Calculated properties

KMn3CuP3 (Pmmn) | DFT-r2SCAN | largest atom-resolved magnetic moment: 3.68 μ_B | magnetization: 0.00 T | absolute value of the spin polarization at EF: 0.0 % | energetic preference for ferromagnetism over the lowest-lying alternative ordering: -391 meV per magnetic atom
LiNbO3-type FeInO3 (R3c, no. 161) | r2SCAN+U | largest atom-resolved magnetic moment: 3.93 μ_B | magnetization: 0.00 T | energetic preference for ferromagnetism over the lowest-lying alternative ordering: -162 meV per magnetic atom
double perovskite IrNaO6Pr2 | DFT-r2SCAN (remark: 4f moments left out) | largest atom-resolved magnetic moment: 0.83 μ_B | magnetization: 0.00 T | energetic preference for ferromagnetism over the lowest-lying alternative ordering: -3 meV per magnetic atom
orthorhombic CuKSe3V (Cmcm, no. 63) | DFT-r2SCAN | largest atom-resolved magnetic moment: 1.74 μ_B | magnetization: 0.12 T | absolute value of the spin polarization at EF: 72 % | energetic preference for ferromagnetism over the lowest-lying alternative ordering: 5 meV per magnetic atom
tetragonal KMn2SbTe (I4mm, no. 107) | DFT-r2SCAN | largest atom-resolved magnetic moment: 4.19 μ_B | magnetization: 0.00 T | energetic preference for ferromagnetism over the lowest-lying alternative ordering: -333 meV per magnetic atom
double perovskite Ca2CrO6Re | r2SCAN+U | largest atom-resolved magnetic moment: 2.29 μ_B | magnetization: 0.10 T | absolute value of the spin polarization at EF: 100 % | energetic preference for ferromagnetism over the lowest-lying alternative ordering: -89 meV per magnetic atom
K2NiVCl6 (I4/m) | r2SCAN+rVV10 | largest atom-resolved magnetic moment: 2.37 μ_B | magnetization: 0.00 T | energetic preference for ferromagnetism over the lowest-lying alternative ordering: -34 meV per magnetic atom
cubic Ca4Co3H12 (Im-3m, no. 229) | DFT-r2SCAN | largest atom-resolved magnetic moment: 1.25 μ_B | magnetization: 0.07 T | absolute value of the spin polarization at EF: 100 % | energetic preference for ferromagnetism over the lowest-lying alternative ordering: -158 meV per magnetic atom